Calculations on CdGaSbTe in R3m with SevenNet-0 (machine-learned potential) yield a Hill shear modulus of 10.29 GPa, a Young's modulus E in the Hill approximation of 27.87 GPa, an elastic stiffness c11 of 43.38 GPa, an elastic stiffness c12 of 23.55 GPa, an elastic stiffness c13 of 24.67 GPa and an elastic stiffness c33 of 58.18 GPa.
With PET-OMAD-S+D3(BJ) (machine-learned potential), we obtain for K2Na2Cu4Te3Se in Cm a Hill shear modulus of 25.98 GPa, a Young's modulus E in the Hill approximation of 64.08 GPa, a frequency of the highest optical mode at Γ in the computed cell of 236.6 cm⁻¹, an energy of mixing ΔE_mix (reference states: KNaCu2Te2 and KNaCu2Se2, both in space group P-3m1) of 10.86 meV atom⁻¹, a Voigt-Reuss-Hill Poisson ratio ν_VRH of 0.233 and a longitudinal wave speed c_L in a polycrystal of 3.807 km/s.